Simulation summary

Formula; Case; Functional; Remark; Result
Ge_Ga substituent at a Ga dangling-bond site with three N back-bonds near the SiO2/polar-Al0.25Ga0.75N interfaces; cation-polar (0001) Al0.25Ga0.75N/SiO2 interface #1, site 0.5 Å into Al0.25Ga0.75N; r²SCAN; "one site in one model; one charge is only metastable; the carrier is trapped on other atoms nearby; the same calculation in HSE06 missed its lab check"; -1/-2 trap level above the Al0.25Ga0.75N valence band edge 3.55 eV
interstitial H near the interface of Si3N4 on the polar faces of Al0.25Ga0.75N; 2.0 Å into the Al0.25Ga0.75N from interface 2, the N face, (000-1), of Al0.25Ga0.75N against Si3N4, bonded to 1 N at charge +1, bonded to 3 Al at charge -1; HSE; "one site in one model; one charge is only metastable; this method missed its lab check"; "+1/0 trap level above the Al0.25Ga0.75N valence band edge 4.50 eV; E_CBM(Al0.25Ga0.75N) − ε(+1/0) -0.78 eV; E_t − E_v (+1/0), a-Si3N4 4.04 eV; separation between the amorphous Si3N4 conduction-band edge and the +1/0 trap level, E_C − E_t 0.40 eV"